DFT results

| Formula | Space group | System | Theory | Remark | Result | measured |
|---|---|---|---|---|---|---|
| Sc3AlN4 | C2/m | - | PBEsol | - | volume 10.5 Å³ per atom | - |
| ordered Sn0.375Si0.125Ge0.5 | P-43m, no. 215 | - | AM05 | - | energy of formation 0.05 eV per atom | - |
| half-Heusler MgCuBi | F-43m | Ge substituting for Bi, 1 in 8 | PBEsol | - | lattice constant a 6.274 Å; mean distance from the doped site to its 4 nearest neighbours 2.571 Å; change in volume per atom -2.859 % | - |
| ZnTa2S4 | P-3m1, no. 164 | cadmium incorporated on the zinc sublattice (Cd_Zn), 1-in-4 replacement | vdW-DF | - | density of states within about 0.4 eV of the Fermi level 0.240 states/eV per atom | - |
| CuSe2 (100) surface | Pnnm, no. 58 | thickness t = 10.1 Å | revPBE | - | work function 4.76 eV | - |
| TiNbSr2O6 | P4/mmm, no. 123 | neutral vacant oxygen site (Va_O) (next to 1 Nb and 1 Ti), relative to the pure elements, supercell of 30 atoms | r²SCAN | - | defect formation energy 6.70 eV | - |
| PbMgO2 (100) surface | P4/nmm, no. 129 | thickness t = 4.0 Å | LAK | - | theoretical band gap 2.03 eV | - |
| ordered Ga0.5Al0.5As0.5Sb0.5 (11-20) surface | P3m1, no. 156 | thickness t = 8.5 Å | PBE | - | theoretical smallest direct gap 1.130 eV | - |
| WSSe | P-6m2 | neutral Se interstitial, 24-atom cell | PBE+D3(BJ) | doubtful: the cells may differ in a second way, such as a distortion that only some of them made, so their differences needn't come from the stated change | largest shift of a host atom 0.963 Å | - |
| alabandite (MnS) | - | - | PBE | not the ground state | lattice constant a 5.105 Å | a = 5.223 Å (rock salt, 298 K, X-ray diffraction) |
| ordered MoS0.5Se1.5 | P3m1, no. 156 | bismuth incorporated on the molybdenum sublattice (Bi_Mo) (next to 6 Se), 1-in-8 replacement | PBE+D3(BJ) | doubtful | net spin moment of the cell 0.255 μB; largest spin moment on one atom 0.033 μB | - |
| HfCo2Si2 (100) surface | I4/mmm, no. 139 | thickness t = 7.4 Å | LDA | - | work function 4.83 eV | - |
| W2HfGeO8 | Immm, no. 71 | - | PBEsol | - | volume 11.0 Å³ per atom | - |
| Al3TiNiCoRh2 | Amm2, no. 38 | - | PET-OMat-S (machine-learned potential) | - | energy of formation -0.78 eV per atom | - |
| MoB4 | Immm, no. 71 | - | revPBE | doubtful: it includes the strain energy of another functional's geometry | energy of formation -0.17 eV per atom | - |
| Co (110) surface | Fm-3m, no. 225 | thickness t = 7.5 Å | PBE | - | mean distance to the nearest neighbour 2.376 Å; distance between the film's outermost nuclei 5.953 Å; shortest distance between two atoms 2.363 Å | - |
| Pt3PdGe2Si2 | Cc, no. 9 | - | PET-OMAD-S (machine-learned potential) | - | bulk modulus 167 GPa | - |
| MoSSe | P-6m2, no. 187 | neutral vacant sulfur site (Va_S), relative to the pure elements, supercell of 24 atoms | PET-OMat-S+D3(BJ) (machine-learned potential) | - | defect formation energy 3.50 eV | - |
| FeCo2Ni2 | C2/m | (100) surface, 7.1 Å film | PBE | - | work function 4.23 eV | - |
| Sb2AsPO8 | Pm, no. 6 | - | PBE0@PBE | - | theoretical band gap 5.01 eV | - |
| WSTe | - | two-dimensional (2D) nanosheet | PBE0@PBE | - | theoretical band gap 2.35 eV | - |
| Pt4S2SbSe5 | P3m1, no. 156 | two solute atoms far from each other | r2SCAN+SOC | doubtful: it includes the strain energy of another functional's geometry | interaction energy of the pair (negative for attraction) -0.123 eV | - |
| SiO2 (100) surface | Pna21, no. 33 | thickness t = 5.1 Å | LDA | - | electron affinity 2.90 eV | SiO2 (amorphous): electron affinity 0.9 eV (298 K) |
| Ga3Al2As2Sb3 | R3m | (11-20) surface, 6.4 Å film | LDA | - | ionization potential 5.02 eV | - |